Calculated properties

Cd2 Ge1 O6 Si1 (R3), Ga_Si, substituted fraction x = 1/4 / PBEsol / total magnetic moment per cell: 1 μ_B / maximum local spin moment: 0.065 μ_B
Cr2 Mn1 S4 (Fd-3m), Cr_Mn (q = 0), 28-atom host supercell / SCAN / total magnetic moment per cell: 4.999 μ_B / maximum local spin moment: 4.163 μ_B
WMoS2Se2 (P3m1), P substituting for S (site 1 of 4), 1 in 12 / PBE+D3(BJ) (remark: doubtful) / total magnetic moment per cell: 0.209 μ_B / maximum local spin moment: 0.041 μ_B
Al1 As1 Ga1 Sb1 (R3m), Asᵢ (q = 0), 28-atom host supercell / PW91 (remark: doubtful: the moment doesn't fit the electron count, so bands are partly filled on this k-mesh) / total magnetic moment per cell: 0.850 μ_B / maximum local spin moment: 0.149 μ_B
Li3Sb (Fm-3m), neutral Li vacancy (next to 4 Li and 4 Sb), 32-atom cell / PBE0 (remark: doubtful) / total magnetic moment per cell: 0.248 μ_B / maximum local spin moment: 0.026 μ_B
Ba2MnO3 (C2/c), Cr substituting for Mn, 1 in 4 / PBE (remark: not the ground state) / total magnetic moment per cell: 19 μ_B / maximum local spin moment: 3.667 μ_B
ordered Cd₀.₅Mg₀.₅S (P3m1), Ag_Cd, substituted fraction x = 1/9 / PBE (remark: doubtful: the moment doesn't fit the electron count, so bands are partly filled on this k-mesh) / total magnetic moment per cell: 0.781 μ_B / maximum local spin moment: 0.163 μ_B
β-BiAsO₄, V_Bi (q = 0), 24-atom host supercell / PBEsol (remark: doubtful: the moment doesn't fit the electron count, so bands are partly filled on this k-mesh) / total magnetic moment per cell: 1.112 μ_B / maximum local spin moment: 0.128 μ_B
Co1 Ru1 Si1 (P-62m), Ni_Ru, 11.1% Ni-doped / PBEsol (remark: doubtful) / total magnetic moment per cell: 11.51 μ_B
rutile (TiO₂), N_O, substituted fraction x = 1/16 / r2SCAN / total magnetic moment per cell: 1 μ_B / maximum local spin moment: 0.622 μ_B
Cl1 Li1 (P3m1), Se_Cl, substituted fraction x = 1/18 / TASK / total magnetic moment per cell: 1 μ_B / maximum local spin moment: 0.384 μ_B
Mg1 O4 Sn1 Zn1 (Imma), Al_Sn, substituted fraction x = 1/4 / PBEsol (remark: doubtful: the moment doesn't fit the electron count, so bands are partly filled on this k-mesh) / total magnetic moment per cell: 0.525 μ_B / maximum local spin moment: 0.051 μ_B
ordered In₀.₅Ga₀.₅P (Pm), V_In (q = 0) (site 2 of 3), 24-atom host supercell / optB88-vdW (remark: doubtful) / total magnetic moment per cell: 0.187 μ_B / maximum local spin moment: 0.119 μ_B
Sc2In3AlN6 (Pm), neutral Sc vacancy (site 1 of 2), 24-atom cell / WC (remark: doubtful: the moment doesn't fit the electron count, so bands are partly filled on this k-mesh) / total magnetic moment per cell: 2.057 μ_B / maximum local spin moment: 0.376 μ_B
TiSn3O8 (Cmmm), neutral H interstitial, 24-atom cell / LDA (remark: doubtful) / total magnetic moment per cell: 0.197 μ_B / maximum local spin moment: 0.072 μ_B
BN (F-43m), Zn substituting for B, 6.25% Zn / PBE (remark: doubtful) / total magnetic moment per cell: 0.431 μ_B / maximum local spin moment: 0.037 μ_B
AlN, neutral N vacancy in a sheet, 32-atom cell / r2SCAN / total magnetic moment per cell: 1 μ_B / maximum local spin moment: 0.028 μ_B
ZnSnO3 (R32), Ag substituting for Zn, 12.5% Ag / PBE+D3(BJ) / total magnetic moment per cell: 1.058 μ_B / maximum local spin moment: 0.418 μ_B
GeSiS4 (I-4), P substituting for S, 1 in 20 / PBEsol / total magnetic moment per cell: 1 μ_B / maximum local spin moment: 0.276 μ_B
CdZnIn4O8 (F-43m), N substituting for O (next to 1 Cd and 3 In), 12.5% N / PBEsol / total magnetic moment per cell: 1 μ_B / maximum local spin moment: 0.421 μ_B
SnSSe (P63mc), P substituting for Se, under +0.75% of biaxial strain in the (0001) plane (on the ordered crystal's own axes), 1 in 8 / LDA (remark: doubtful: the moment doesn't fit the electron count, so bands are partly filled on this k-mesh) / total magnetic moment per cell: 0.832 μ_B / maximum local spin moment: 0.117 μ_B
Ge1 Hf1 O4 (P6₃mc), H_O (site 1 of 2), substituted fraction x = 1/24 / LDA / total magnetic moment per cell: 1 μ_B / maximum local spin moment: 0.330 μ_B
Hf1 O8 Si2 Ti1 (I-4m2), P_O (site 2 of 2), substituted fraction x = 1/24 / vdW-DF-cx / total magnetic moment per cell: 1 μ_B / maximum local spin moment: 0.658 μ_B
alpha-ZnCl₂, Ag_Zn, substituted fraction x = 1/10 / PBEsol / total magnetic moment per cell: 1 μ_B / maximum local spin moment: 0.344 μ_B